{"compound": "Ba,Nb-codoped polar orthorhombic Hf0.5Zr0.5O2 (Pca2₁) with 6.25% Ba and 12.5% Nb on the cation sites", "system": "zero pressure, one Hf13Zr13Nb4Ba2O64 SQS", "method": "HSE06", "remark": "not checked against measurements", "calculated bandgap energy (counting any defect levels) [eV]": 4.15}